DFT results

LDA run on MgCu2SnS4 (magnesium copper tin sulfide) [I-42m], substitutional Ag on the Cu site (Ag(Cu)), 12.5% Ag doping (remark: doubtful: the result may have an error that comes from the set-up or the analysis) finished: theoretical largest eigenvalue gap in the neighborhood of the Fermi level = 0.256 eV; vs experiment: undoped MgCu2SnS4 (I-42m): band gap 1.6 eV
SCAN0 run on Ag4CdGe2S7 [Cc], substitutional Se on the Ge site (Se(Ge)) (site 2 of 2), substituted fraction x = 1/4 finished: theoretical largest eigenvalue gap in the neighborhood of the Fermi level = 2.480 eV, theoretical energy gap between occupied and unoccupied states = 2.480 eV
CAM-B3LYP run on Rb2PbTe2 (rubidium lead telluride) [Ibam] finished: theoretical largest eigenvalue gap in the neighborhood of the Fermi level = 4.113 eV, theoretical energy gap between occupied and unoccupied states = 4.113 eV
LDA run on CdSO4 [Cmcm], N substituting for O (2-fold site), 1 in 24 (remark: doubtful) finished: theoretical largest eigenvalue gap in the neighborhood of the Fermi level = 1.893 eV